Computed values

With AM05, we obtain for the neutral silver vacancy (V_Ag) (site 4 of 7) in AuAg12Sn3 [Amm2] (32-site supercell, all Δμ = 0 relative to the elemental phases) (remark: doubtful: it includes the strain energy of another functional's geometry) a defect formation energy of 0.72 eV.
Calculations on a substitutional titanium impurity at the indium site (Ti_In) in Ag2InBSe4 [I-4] (1 of 4 replaced) with HSE yield a substitution energy of -1.22 eV.